Computed values

Formula  Symmetry  System  Functional  Remark  Electron affinity [eV]
Ca$_2$AlGeAs(010) slab  P2$_1$/m, no. 11  8.5 Å thick  GGA-PBEsol  -  3.27
SiP2  -  sheet  PBEsol+D3  -  4.32
CsRbPdSe$_2$(100) slab  Imm2, no. 44  15.3 Å thick  vdW-DF-cx  -  2.65
SnF$_3$(001) slab  Fm$\bar{3}$m, no. 225  4.3 Å thick  HSEsol  -  4.42
SrLa$_2$S$_2$F$_4$(100) slab  I4/mmm, no. 139  6.0 Å thick  r²SCAN+SOC  -  2.61
SrMg$_3$SnN$_4$(010) slab  Cm, no. 8  3.4 Å thick  GGA-PBEsol  -  3.10
Tl2ZrBr6  C2/m  (110) surface, 11.9 Å film  TM  doubtful: the cells may differ in a second way, such as a distortion that only some of them made, so their differences needn't come from the stated change  4.00
Hg$_5$S$_3$Se$_2$(100) slab  C2, no. 5  18.9 Å thick  HISS+SOC  -  5.18
BeGeN2  -  (110) film, about 7 Å thick (on the ordered crystal's own axes)  GGA-PBEsol  -  4.14
InGaSSe$_2$  R3m, no. 160  2D form, 1 ML  PBEsol+D3(BJ)  doubtful  4.25
Rb5Cl4I  C2/m  (010) surface, 9.4 Å film  GGA-PBEsol  -  1.52
lithium hexachlorohafnate  R$\bar{3}$, no. 148  2D form, 2 monolayers  r²SCAN+D3(BJ)  -  3.77